{"compound": "α-quartz SiO2(0001) surface with a geminal silanol density of 9.7 nm⁻²", "system": "ordered monolayer of the aminosilane C10H17NSi (O-H* + R-SiMe2(NMe2) → O-SiMe2R* + HNMe2, R = phenyl)", "method": "rev-vdW-DF2", "remark": "not checked against measurements; a small difference, which magnifies errors; at one density or more, includes a rearrangement of the surface", "differential reaction energy per molecule from 2.44 to 3.25 molecules/nm² (negative = favorable) [eV]": 1.5}
{"compound": "clean (0001) surface of ruthenium", "system": "inhibitor layer of dichlorodimethylsilane (bound by SiMe2Cl2 → SiC2H5Cl2* + ½ H2), 1.57 nm² cell", "method": "r²SCAN+rVV10", "remark": "this method missed its lab check on layers' densities and losses; a denser layer of further products may form; a molecule has in effect broken", "mean reaction energy of the molecules added between 1.9 and 2.5 per nm² [eV]": -0.75}
{"compound": "bare W(110)", "system": "inhibitor layer of butylphosphonic acid (bound by BuPO3H2 → PC4H10O3* + ½ H2), 1.48 nm² cell", "method": "rev-vdW-DF2//r²SCAN+rVV10", "remark": "r2SCAN+rVV10 missed its lab check on layers' densities and losses", "mean reaction energy of the molecules added between 0 and 0.7 per nm² [eV]": -2.68, "mean reaction energy of the molecules added between 0.7 and 1.3 per nm² [eV]": -2.74, "mean reaction energy of the molecules added between 1.3 and 2 per nm² [eV]": -2.91, "mean reaction energy of the molecules added between 2 and 2.7 per nm² [eV]": -2.79, "mean reaction energy of the molecules added between 2.7 and 3.4 per nm² [eV]": -2.73, "mean reaction energy of the molecules added between 3.4 and 4 per nm² [eV]": -2.98}
{"compound": "clean (111) surface of copper", "system": "inhibitor layer of bis(dimethylamino)dimethylsilane (bound by SiMe2(NMe2)2 → SiC6H17N2* + ½ H2), 1.48 nm² cell", "method": "optB88-vdW//r²SCAN+rVV10", "remark": "r2SCAN+rVV10 missed its lab check on layers' densities and losses; the full layer is unfavourable at 200 °C and 100 Pa; this layer may not form", "mean reaction energy of the molecules added between 1.3 and 2 per nm² [eV]": 0.14, "mean reaction energy of the molecules added between 2 and 2.7 per nm² [eV]": -0.50}
{"compound": "pristine (110) facet of Mo", "system": "ordered monolayer of the thiol C8H18S (R-SH → RS* + ½ H2, R = octyl)", "method": "rev-vdW-DF2", "remark": "not checked against measurements; a small difference, which magnifies errors", "differential reaction energy per molecule from 3.58 to 4.09 molecules/nm² (negative = favorable) [eV]": -2.7, "differential reaction energy per molecule from 4.09 to 4.77 molecules/nm² (negative = favorable) [eV]": -2.9}
{"compound": "amorphous Al2O3 surface bearing 7.2 OH groups per nm²", "system": "inhibitor layer of hexanethiol (bound by HexSH + OH* → C6H13S* + H2O), 1.11 nm² cell", "method": "optB88-vdW//r²SCAN+rVV10", "remark": "r2SCAN+rVV10 missed its lab check on layers' densities and losses; one patch of a glass that a learned potential made; the slab has a lower form", "mean reaction energy of the molecules added between 0 and 0.9 per nm² [eV]": -0.30, "mean reaction energy of the molecules added between 0.9 and 1.8 per nm² [eV]": -0.20, "mean reaction energy of the molecules added between 1.8 and 2.7 per nm² [eV]": -0.22, "mean reaction energy of the molecules added between 2.7 and 3.6 per nm² [eV]": -0.18, "mean reaction energy of the molecules added between 3.6 and 4.5 per nm² [eV]": -0.37, "mean reaction energy of the molecules added between 4.5 and 5.4 per nm² [eV]": 0.67}
{"compound": "amorphous HfO2 with 6.7 OH per nm²", "system": "inhibitor layer of butylphosphonic acid (bound by BuPO3H2 + OH* → PC4H10O3* + H2O), 1.19 nm² cell", "method": "ωB97M-V//r²SCAN+rVV10", "remark": "r2SCAN+rVV10 missed its lab check on layers' densities and losses; one patch of a glass that a learned potential made; sensitive to the site; some protons have moved", "mean reaction energy of the molecules added between 0 and 0.8 per nm² [eV]": -2.28, "mean reaction energy of the molecules added between 0.8 and 1.7 per nm² [eV]": -1.96, "mean reaction energy of the molecules added between 1.7 and 2.5 per nm² [eV]": -2.00, "mean reaction energy of the molecules added between 2.5 and 3.3 per nm² [eV]": -1.30, "mean reaction energy of the molecules added between 3.3 and 4.2 per nm² [eV]": -1.01}
{"compound": "bare rutile TiO2(110)", "system": "ordered monolayer of the phosphonic acid C8H19O3P (R-PO(OH)2 → RPO3H* + H*, R = octyl, H* on a surface anion)", "method": "r²SCAN+rVV10 on rev-vdW-DF2 geometries", "remark": "not checked against measurements; sensitive to the slab's thickness; a small difference, which magnifies errors; at one density or more, not every molecule is bonded to the surface; at one density or more, protons moved, so the layer isn't quite the equation's product", "differential reaction energy per molecule from 3.49 to 5.23 molecules/nm² (negative = favorable) [eV]": -1.6}
{"compound": "bare TiN(100) slab", "system": "inhibitor layer of diethyl sulfide (bound by Et2S → C2H5S* + C2H5*), 1.78 nm² cell", "method": "rev-vdW-DF2//r²SCAN+rVV10", "remark": "r2SCAN+rVV10 missed its lab check on layers' densities and losses", "mean reaction energy of the molecules added between 0 and 0.6 per nm² [eV]": -1.19, "mean reaction energy of the molecules added between 0.6 and 1.1 per nm² [eV]": -1.22, "mean reaction energy of the molecules added between 1.1 and 1.7 per nm² [eV]": -1.16, "mean reaction energy of the molecules added between 1.7 and 2.2 per nm² [eV]": -0.90}